First-principles data

PBE run on HoCoCd₂Ga₃ intermetallic [P-4m2] finished: density of states within about 0.2 eV of the Fermi level = 0.820 states/eV per atom, spin polarisation near the Fermi level = -37.49 %, largest spin moment on one atom = 3.580 μB